compound, method, Hf–P internuclear separation for the new bond in the first-listed product [Å], Hf–P Mayer bond order in the first product (new bond), q_Hirshfeld(Hf) in product 1 [e], length of the new hydrogen–oxygen bond in the second reaction product [Å], Mayer bond order of the second product's new hydrogen–oxygen bond
protonolysis reaction Hf(CH3O)4(g) + PH3(g) → Hf(CH3O)3(PH2)(g) + CH3OH(g), ωB97X-D3(BJ), 2.60, 0.94, 0.78, 0.96, 0.98